First-principles data

RPBE//rev-vdW-DF2 gives the reaction WF6* + Si(CH3)3* → WF5* + SiF(CH3)3* on W(110) (remark: this method puts whole depositions too far uphill; an adsorbed state has a lower form, perhaps behind a barrier) a reaction energy relative to isolated adsorbed species, without coadsorbate interactions of -1.55 eV.

HSE06 on r²SCAN geometries predicts that an In atom (bonded to 5 O; 2.89 Å from the defect) at an O vacancy (charge 0; the missing O was bonded to 2 In and 1 Ga; nearest metals Ga at 1.6 Å, In at 1.7 Å, In at 2.7 Å, In at 2.9 Å and Ga at 3.4 Å) in amorphous indium-gallium oxide (1:2 In:Ga) (remark: such values missed their lab check, which had only other elements; a learned potential made the glass) has a quadrupole coupling constant C_Q of ¹¹⁵In of 201 MHz.